Simulation summary

[scalar-relativistic CCSD(T)] pair of neutral V and Cr atoms in vacuum, lowest-energy state found, zero impact parameter, as a function of c.m. collision energy (remark: not checked against measurements): distance of closest approach (at 30 eV) = 1.077 Å, distance of closest approach (at 100 eV) = 0.873 Å, distance of closest approach (at 300 eV) = 0.688 Å, distance of closest approach (at 1000 eV) = 0.505 Å, distance of closest approach (at 3000 eV) = 0.3379 Å
[GGA-PBEsol] vacancy-compensated Ba-doped Pca2₁ Hf0.5Zr0.5O2, Ba on 6.25% of cation sites and vacancies on 3.12% of O sites, cell and ions relaxed to zero stress, single Hf15Zr15Ba2O62 SQS cell (remark: not checked against measurements): lattice constant a = 5.286 Å, lattice constant b = 5.033 Å, lattice constant c = 5.115 Å
[ωB97M-V//PBE0-D3(BJ)] the gas-phase reaction ScMe3 + NH3 → ScMe2(NH2) + CH4 (remark: not checked against measurements; the reactants first form a complex; the barrier from the reactants' complex may be much higher): activation enthalpy at 298 K (one step, from separated reactants) = -57.9 kJ/mol, Gibbs energy of activation at 298 K and 1 bar (one step, from separated reactants) = -10 kJ/mol, Gibbs energy of activation at 500 K and 1 bar (one step, from separated reactants) = 22 kJ/mol, Gibbs energy of activation at 700 K and 1 bar (one step, from separated reactants) = 54 kJ/mol
[r2SCAN on HSE06 geometries] β-Ga2O3 [C2/m], N on O's site next to interstitial H, charge +1, spin 1/2, on the O site with 3 Ga at a mean 1.87 Å, about C1 symmetry (remark: this charge is never the stable one): net spin on all the Ga atoms = -0.02 electrons, net spin on all the H atoms = 0.00 electrons, net spin on all the N atoms = 0.87 electrons, net spin on all the O atoms = 0.15 electrons
[PBEsol on r2SCAN geometries] ruthenium (Ru) [#194], Ru vacancy diffusion, matrix self-diffusion: activation energy of diffusion with equilibrium vacancies = 5.45 eV
[r2SCAN with semicore states] low-density a-InGaZnO4 model with ρ = 5.24 g·cm⁻³, O atom (bonded to 1 In and 2 Ga at 1.84 to 2.10 Å), sample 7, generated by quenching, no defect introduced (remark: such values missed their lab check; a learned potential made the glass): quadrupole coupling C_Q of ¹⁷O = 4.82 MHz
[r2SCAN-D4//ωB97X-D3(BJ)] dissociative electron attachment to gas-phase AsO(OH) yielding O⁻ and As(OH) (remark: not checked against measurements): thermochemical threshold energy at 0 K = 4.12 eV
[HSE06 ΔSCF on r2SCAN geometries] In-Ga-Zn oxide (amorphous, 2:1:1 metal atomic ratio), O atom (neighbours Ga at 1.90 Å (which has 5 O), In at 2.05 Å (4 O), In at 2.20 Å (5 O), In at 2.38 Å (7 O); 2.59 Å from the defect) at an O vacancy holding one H (charge +1; as H on metal; the missing O was bonded to 3 In and 1 Zn; nearest metals Zn at 1.9 Å, In at 2.2 Å, In at 2.4 Å, In at 2.6 Å and In at 3.5 Å) (remark: not checked against measurements; a learned potential made the glass; without the cell's charged background, about 0.2 eV higher per unit of positive charge): core-level O 1s binding-energy shift (relative to its element's mean in the defect-free film) = 0.19 eV
[r²SCAN] amorphous Ga-Zn-O with Ga:Zn = 5:1, O atom (bonded to 2 Ga and 1 Zn; 2.77 Å from the defect) at an O vacancy holding two H (charge +2; as one H on metal and a hydroxyl; the missing O was bonded to 2 Ga and 2 Zn; nearest metals Ga at 1.8 Å, Zn at 2.2 Å, Ga at 2.3 Å, Zn at 2.5 Å and Ga at 3.2 Å) (remark: not checked against measurements; a learned potential made the glass; without the cell's charged background, about 0.2 eV higher per unit of positive charge; with the core hole its sign may differ): initial-state O 1s binding-energy shift (relative to its element's mean in the defect-free film) = 0.45 eV, initial-state O 1s binding-energy shift (relative to the same atom without the defect) = 0.06 eV
[r2SCAN-D4/SMD//B3LYP-D4] breaking of the Si-N bond of the SiN_x model cluster Si(NH2)3-NH2 by the HF/H3O⁺ pair in water, associative route in 1 M pre-associated etchant with 3 extra explicit solvent waters (remark: this method missed its lab check; the change with temperature is unreliable; ωB97M-V's Si-N barriers are far below those from measured etch rates): log10 of the Eyring rate per bond in s⁻¹ (80 °C, 1 mol/L of preassociated etchant) = 8.0
[HSE] Cl_O defect in a-Ga-Zn-O (Ga/Zn = 1/2), O site with d(O–Ga) = 1.89 Å and d(O–Zn) = 1.96, 2.01, 2.02 Å in the defect-free cell, ε_F at CBM, μ = ½E(Cl2) and ½E(O2) (remark: a learned potential made the glass; not checked against measurements; one site in one model): formation energy (charge +1) = 1.74 eV
[GGA-PBEsol] Ge(100)-(2×1)-H phase with all dimers doubly occupied as H–Ge–Ge–H, band of the bend of GeH bonded to three Ge (4 modes per cell) at the reacting site after the step Ge-H* + MoO2Cl2 → Ge-MoO2Cl* + HCl, 1.3 nm² per periodic cell (remark: not checked against measurements; the product may have lower forms): infrared intensity (per cell, field normal to the surface) = 0.5 km/mol